Within DD-RSH-CAM, interstitial Fe in C [Fd-3m] is found to have an emission FWHM at 300 K for electron capture in charge state +1 of 0.26 eV.
Al on Hf's site next to Y on Zr's site in HfZrO4 [Pc] (an ordered alloy) was studied in PBE0 (remark: the host may rearrange around Al_Hf–Y_Zr(0)), where its charge-state transition level (0/-2) referenced to the VBM equals 1.87 eV.